Computed values

InAl2As3 (Cc, No. 9), (010) surface, slab thickness = 12.3 Å; r2SCAN; ionization energy: 5.43 eV
TaMo3Se2S4Te2 (Cm); rVV10; average volume per atom: 21.7 Å³/atom
Li2O (Fm-3m), Mn substituting for Li, 1 in 32; MS1; maximum local spin moment: 3.351 μ_B
Ti3NbGe5Si3 (P2, No. 3), point defect Nb_Ge× (next to 8 Ge, 2 Nb, 1 Si and 3 Ti), pure-element reservoirs, 36-atom supercell; PBEsol; formation energy: 1.55 eV
Tl2Cu2SnSe4 (Fmm2, No. 42), point defect Sn_Se× (site 1 of 2), pure-element reservoirs, 36-atom supercell; HSE06 (remark: doubtful: it includes the strain energy of another functional's geometry); formation energy: 2.13 eV
Pd3CuGa2 (P4/mmm, No. 123), (110) surface, slab thickness = 4.4 Å; TM (remark: doubtful: it includes the strain energy of another functional's geometry); surface formation energy: 1.44 J/m^2
double perovskite Ca2CoTeO6, point defect Ca_Co×, 40 atoms per supercell; r2SCAN (remark: doubtful: the cell isn't fully relaxed); cell spin magnetic moment: 9 μ_B; maximum local spin moment: 2.639 μ_B
AuAsTe (Pnma); SOGGA; D(E) averaged from about 0.4 eV below to about 0.4 eV above EF: 0.308 states/eV per atom